Simulation summary

When tetragonal Au2Cu in I4/mmm, No. 139 is calculated with r²SCAN, the field gradient Vzz (Au) is 4.22 ×10²¹ V/m² and the field gradient's asymmetry (Au) is 0.00. When triclinic Ag4Au7Pt in P-1, No. 2 is calculated with r²SCAN, the field gradient Vzz (Pt) is 3.47 ×10²¹ V/m² and the field gradient's asymmetry (Pt) is 0.19. We ran r2SCAN+U+rVV10 on rhombohedral Br3CrHg in R-3, No. 148 and found that its field gradient Vzz (Hg) is 0.90 ×10²¹ V/m², its field gradient's asymmetry (Hg) is 0.00, its quadrupole coupling size (Hg) is 8.40 MHz and its highest NQR line (Hg) is 4.20 MHz. When monoclinic Ge3PtSr3 in C2/m, No. 12 is calculated with r²SCAN, the field gradient Vzz (Pt) is 15.2 ×10²¹ V/m² and the field gradient's asymmetry (Pt) is 0.07. When orthorhombic La4PtTe3 in Cmmm, No. 65 is calculated with r2SCAN+rVV10, the field gradient Vzz (Pt) is -42.6 ×10²¹ V/m² and the field gradient's asymmetry (Pt) is 0.28. We ran r²SCAN on rhombohedral CuLi6Pt2 in R-3m, No. 166 and found that its field gradient Vzz (Pt) is -23.2 ×10²¹ V/m² and its field gradient's asymmetry (Pt) is 0.00. When AgHgSe in C2/m is calculated with r2SCAN+rVV10, the field gradient Vzz (Hg) is -61.5 ×10²¹ V/m², the field gradient's asymmetry (Hg) is 0.04, the quadrupole coupling size (Hg) is 576 MHz and the highest NQR line (Hg) is 288 MHz. When monoclinic AuNb3Sn in P21/m, No. 11 is calculated with r²SCAN, the field gradient Vzz (Au) is -13.9 ×10²¹ V/m², the field gradient's asymmetry (Au) is 0.17, the quadrupole coupling size (Au) is 184 MHz and the highest NQR line (Au) is 92.5 MHz. When Ag14AuBi in Amm2 is calculated with r²SCAN, the field gradient Vzz (Au) is -6.91 ×10²¹ V/m², the field gradient's asymmetry (Au) is 0.24, the quadrupole coupling size (Au) is 91.4 MHz and the highest NQR line (Au) is 46.2 MHz. We ran r²SCAN on monoclinic Ir2Ni4Sr3 in C2/m, No. 12 and found that its field gradient Vzz (Ir) is 12.2 ×10²¹ V/m², its field gradient's asymmetry (Ir) is 0.09, its quadrupole coupling size (Ir) is 241 MHz and its highest NQR line (Ir) is 121 MHz. When orthorhombic Au2La3Mg2Si4 in Immm, No. 71 is calculated with r²SCAN, the field gradient Vzz (Au) is 29.4 ×10²¹ V/m² and the field gradient's asymmetry (Au) is 0.31. We ran r²SCAN on Ti3Au2Ga in P4/mmm and found that its field gradient Vzz (Au) is -19.2 ×10²¹ V/m², its field gradient's asymmetry (Au) is 0.00, its quadrupole coupling size (Au) is 254 MHz and its highest NQR line (Au) is 127 MHz.